Calculated properties

According to r²SCAN, Zn2InPSe2 [R3m] has an electronic permittivity by r2SCAN of 7.29.

At the r²SCAN+DMFT at 600 K with no U on the anions level, Mg₃Ti₄N₇ [R3] (double counting: following, bands: r2scan, kelvin: 600, wavelength: 5000) shows a paramagnet's gap in DMFT's optics of 0.0 eV, a reflectance at 5000 nm by DMFT of 89 %, an absorption coefficient at 5000 nm by DMFT of 26.8 per μm, a weight of the conductivity under 0.5 eV by DMFT, as a share of the bands' of 93 %, a solar absorptance of a flat surface by DMFT of 70 % and a daylight transmittance of a metal's 10 nm film by DMFT of 62 %.

At the r²SCAN level, β-LiAlO₂ shows a magnetic moment of 0.00 μB/atom.

According to r²SCAN+U, the MgNiMnF₆ (011) surface [Pna2₁] has a surface energy of 0.78 J/m2.

At the r²SCAN+rVV10 level, YB [R-3m] shows a formation energy of -0.44 eV/atom.

At the AMSET without the carriers' screening of phonons (r²SCAN's bands fitted to HSE06's, with spin-orbit coupling) level, ε-In₂S₃ shows a mobility of electrons at 300 K by AMSET of 478 cm²/(V s), a peak power factor with electrons at 300 K by AMSET of 2.2 μW/(cm K²), a Seebeck coefficient with 10¹⁹ electrons per cm³ at 300 K by AMSET of -70 μV/K, a peak figure of merit with electrons at 300 K for an assumed lattice of 0.06, a mobility of electrons at 300 K by AMSET along the second-best axis of 479 cm²/(V s) and a rate at which polar phonons scatter electrons in the pure crystal at 300 K of 31.0 per ps. Measurements on In2S3 (I41/amd) find an electron mobility of 17.6 cm²/(V s).

At the r²SCAN, from the optical spectrum level, Y6FeSb2 [P-62m] (wavelength: 555, thickness: 10) shows a plasma energy of the free electrons of 1.41 eV.

According to AMSET without the carriers' screening of phonons (r²SCAN's bands fitted to HSE06's, with spin-orbit coupling), Sc₂O₃ [R3̄c] (temperature: 900, bands: hse06, carriers: electrons, doping: 19) has a Seebeck coefficient with 10¹⁹ electrons per cm³ at 900 K by AMSET of -637 μV/K, a peak power factor with electrons at 900 K by AMSET of 7.0 μW/(cm K²), a peak power factor with electrons at 900 K by AMSET along the best axis of 8.9 μW/(cm K²), a ratio of the best axis's peak power factor with electrons at 900 K by AMSET to the worst axis's at that doping of 2.8 and a peak figure of merit with electrons at 900 K for an assumed lattice of 0.56.